Computed values

Within r²SCAN, Cs3Mo2O6F3 (space group P63/mmc, hexagonal) is found to have an electron density of states mass of 19 m_e, an effective density of conduction states at 300 K of 2e+21 per cm³, a distance to the next conduction band of 0.00 eV, a hole mass of 8.8 m_e, a hole density of states mass of 6.8 m_e and an effective density of valence states at 300 K of 4.5e+20 per cm³.

Within r²SCAN+U+rVV10, BiCrI6 (space group C2) is found to have a nearest neighbours (Cr–I) of 2.76 Å and a nearest neighbours (Bi–I) of 3.06 Å.

Within r²SCAN, Cs2AlU3O12 (space group R-3m, rhombohedral) is found to have a resistivity times mean free path along worst axis of 81.7 ×10⁻¹⁶ Ω m².

Within r²SCAN, Ni5IrZn2 (space group P-1) is found to have a states at Fermi level with spin-orbit coupling of 0.76 per eV per atom and a cohesive energy with spin-orbit coupling of 4.11 eV/atom.

Rb2F3 (space group Cmc21, orthorhombic) was studied in r²SCAN, where its mean Bader charge (Rb) equals 0.90 e and its mean Bader charge (F) equals -0.60 e.

Within r²SCAN, SrIr2Zn2B (space group P4/mmm, tetragonal) is found to have an interband ε2 (0.5 eV) of 7.9, an interband ε2 (0.75 eV) of 8.3, an interband ε2 (1 eV) of 10, an interband ε2 (1.25 eV) of 14, an interband ε2 (1.5 eV) of 17 and an interband ε2 (2 eV) of 11.

K2(H6TeO6)(SeO4) (space group C2/c, monoclinic) was studied in r²SCAN, where its electron mass (at 4° from c) equals 0.67 m_e, its electron mass (at 4° from the normal to the bc plane) equals 0.72 m_e and its electron mass (along b) equals 0.75 m_e.

Within r²SCAN+rVV10, Li2SrUTe4 (space group P2/m) is found to have a mean electron effective mass of 2.70 electron masses.

Ho11In6Si4 (space group I4/mmm, tetragonal) was studied in r²SCAN, where its electrons per atom (filled shells, Ho 5d) equals 2.0, its band centre from the Fermi level (filled shells, Ho 5d) equals -1.86 eV, its electrons per atom (filled shells, In 5s) equals 1.1, its band centre from the Fermi level (filled shells, In 5s) equals -5.58 eV, its electrons per atom (filled shells, In 5p) equals 2.3 and its band centre from the Fermi level (filled shells, In 5p) equals -2.02 eV.

FeZn2 (space group Cmcm, orthorhombic) was studied in r²SCAN, where its interband ε2 (3 eV) equals 16 and its interband ε2 (5 eV) equals 10.

Sr5Ca24 (space group I-43m, cubic) was studied in r²SCAN, where its net magnetic moment equals 0.0 μB per atom.

Within r²SCAN, Ti5Nb5P6 (space group Amm2, orthorhombic) is found to have a formation energy of -1.1 eV per atom.

Within r²SCAN, Hf3Rh2Si3 (space group Cmcm, orthorhombic) is found to have an electrons per atom (filled shells, Hf 5d) of 3.1, a band centre from the Fermi level (filled shells, Hf 5d) of -2.47 eV, an electrons per atom (filled shells, Rh 4d) of 8.3, a band centre from the Fermi level (filled shells, Rh 4d) of -3.37 eV, an electrons per atom (filled shells, Si 3p) of 2.9 and a band centre from the Fermi level (filled shells, Si 3p) of -3.81 eV.

Rb2Ni3F8 (space group C2/m) was studied in r²SCAN+U, where its nearest neighbours (Ni–F) equals 1.99 Å and its nearest neighbours (Rb–F) equals 2.66 Å.

Within r²SCAN+rVV10, SrSmCuSe3 (space group Cmcm) is found to have a hole mass (along a) of 0.69 m_e, a hole mass (along c) of 0.80 m_e and a hole mass (along b) of 1.7 m_e.

Within r²SCAN, SmPdP (space group P63/mmc, hexagonal) is found to have a unscreened plasma energy of free electrons of 2.81 eV, a least unscreened plasma energy over polarisations of 1.74 eV, a lowest plasmon of 15.26 eV, a sunlight absorbed by an opaque piece of 55 %, a daylight through a 10 nm film of 28 % and a width of hyperbolic range of 0.23 eV.